A15 Nb3Ga, -1.5% [001] uniaxial strain
functional: DFT (PBE)
electronic density of states near the Fermi level (within about 0.2 eV): 1.501 states/eV per atom
E(ε) − E(0): 1.842 meV/atom
tension-positive uniaxial stress: -2.564 GPa